Formula; Space group; Case; Functional; Remark; Result
magnesium zirconium nitride MgZr3N4; Pm-3m, no. 221; -; PET-OMat-S (machine-learned potential); without LO-TO splitting; highest zone-center phonon 505 cm⁻¹
vanadium molybdenum tantalum selenide VMo2TaSe8; P3m1, no. 156; +1.5% axial strain in the [11-20] direction; HSEsol; -; theoretical band gap 0.00 eV
Mg7Se5Te2; R3m; -; HSE06; -; theoretical band gap 2.45 eV
Ti-Ta-Mo compound TiTa2Mo; P4/mmm, no. 123; -; HSE06; doubtful: it includes the strain energy of another functional's geometry; energy relative to the Immm structure 10.19 meV/atom
chromium zirconium selenide Cr4ZrSe8; P-3m1, no. 164; (0001) in-plane biaxial strain of +2.25%, no out-of-plane cell relaxation; OFR2; -; "density of states within about 0.4 eV of the Fermi level 0.356 states/eV per atom; spin polarisation near the Fermi level 60.97 %; largest spin moment on one atom 2.943 μB"
C6H16B2Cl4N2; P-1, no. 2; -; rVV10; -; electron effective mass 1.03 electron masses
Nb-Co-Cu compound NbCoCu4; F-43m, no. 216; using the NbIrCu4 cell parameters; PET-OMat-S (machine-learned potential); -; "shear modulus (Hill average) 54.77 GPa; Young's modulus (Hill average) 146.0 GPa; elastic constant C11 236.6 GPa; elastic constant C12 99.97 GPa; elastic constant C44 47.22 GPa; Poisson's ratio (Hill average) 0.333"
Au4Ni; I4/mmm; -; EAM (force field); -; bulk modulus 159 GPa
cesium rubidium silver telluride CsRbAg6Te4; C2/m, no. 12; -; HSE06; -; "shortest distance from Ag to its first shell of neighbours 2.667 Å; longest distance from Ag to its first shell of neighbours 3.103 Å"
Cr-Pt-Ag compound CrPt9Ag2; P4/mmm, no. 123; spin-paired calculation; HSE03; doubtful: it includes the strain energy of another functional's geometry; energy relative to the ferromagnetic start 2116 meV per Cr atom
SnCd3Se4; Fmmm; -; r2SCAN; -; "lattice constant a 8.175 Å; lattice constant b 8.185 Å; lattice constant c 11.47 Å; density 6.681 g/cm³; mean distance to the nearest neighbour 2.841 Å"
Ni5GeSi; P4/mmm, no. 123; -; PET-OMat-S (machine-learned potential); -; volume 11.8 Å³ per atom